Formula	Symmetry	System	Functional	Remark	Result
MnB	Cmcm	-0.8% biaxial strain in the (010) plane	PBEsol	-	DOS within ~0.2 eV of E_F 0.651 states/eV per atom; mean carrier speed at the Fermi energy 2.619 10⁵ m/s; spin polarisation in the vicinity of the Fermi level 20.23 %; maximum local spin moment 1.555 μ_B; elastic strain energy 1.874 meV atom⁻¹; half-trace of the in-plane stress tensor (compression negative) -4.451 GPa
Rb2CuNiCl6	P-3m1	-1% biaxial strain parallel to (0001)	MGGAC	doubtful: the average over energy may be far from the value at the Fermi level itself, and can even change the other way	DOS within ~0.2 eV of E_F 0.479 states/eV per atom
NiWSb2	P63/mmc	-	LDA+SOC	-	DOS within ~0.2 eV of E_F 0.449 states/eV per atom
Ti3AuIn2	P4/mmm	-1.5% biaxial strain parallel to (001)	LDA	-	DOS within ~0.2 eV of E_F 0.996 states/eV per atom
tantalum monoarsenide (TaAs)	P-62m	-	AM05	-	DOS within ~0.2 eV of E_F 0.439 states/eV per atom
Nb3Au5	P4/mmm	-	WC	-	DOS within ~0.2 eV of E_F 0.829 states/eV per atom
WAlO4	Cmmm	-	r2SCAN+rVV10	-	DOS within ~0.2 eV of E_F 0.156 states/eV per atom
Y2FeNiGe4	Amm2	-	HSE06	-	DOS within ~0.2 eV of E_F 0.399 states/eV per atom; Hill shear modulus 42.19 GPa; Hill-averaged Young's modulus 112.6 GPa; ν (Hill average) 0.334; aggregate compressional wave velocity V_P 4.961 km/s; v_t (polycrystal) 2.475 km/s
La4Pd5In	P4/mmm	-	PBEsol	-	DOS within ~0.2 eV of E_F 0.766 states/eV per atom
Sc5MnPd4	P4/mmm	-	r2SCAN	-	DOS within ~0.2 eV of E_F 0.762 states/eV per atom; spin polarisation in the vicinity of the Fermi level -19.00 %; Hill shear modulus 41.77 GPa; Hill-averaged Young's modulus 110.2 GPa; c11 159.9 GPa; c12 68.57 GPa
Al3SbAs2	P-3m1	-	rVV10	-	DOS within ~0.2 eV of E_F 0.363 states/eV per atom
ordered PtNiGe0.5Si0.5	P4mm	-	r2SCAN-L	-	DOS within ~0.2 eV of E_F 0.139 states/eV per atom